DFT results

At the DFT-r2SCAN level, orthorhombic dichromium carbide (space group No. 60) shows a chromium electric field gradient (Vzz) of -3.58 ×10²¹ V/m², a chromium electric field gradient (EFG) asymmetry parameter of 0.82, an absolute value of the nuclear quadrupole coupling constant of chromium of 13.0 MHz, a maximum chromium nuclear quadrupole resonance (NQR) frequency of 7.19 MHz, a carbon electric field gradient (Vzz) of 0.22 ×10²¹ V/m² and a carbon electric field gradient (EFG) asymmetry parameter of 0.88. At the DFT-r2SCAN level, Pd4Pt5Al4 (space group I4/m) shows a palladium electric field gradient (Vzz) of 2.92 ×10²¹ V/m², a palladium electric field gradient (EFG) asymmetry parameter of 0.50, an absolute value of the nuclear quadrupole coupling constant of palladium of 46.6 MHz, a maximum palladium nuclear quadrupole resonance (NQR) frequency of 13.4 MHz, an aluminum electric field gradient (Vzz) of 1.32 ×10²¹ V/m² and an aluminum electric field gradient (EFG) asymmetry parameter of 0.40.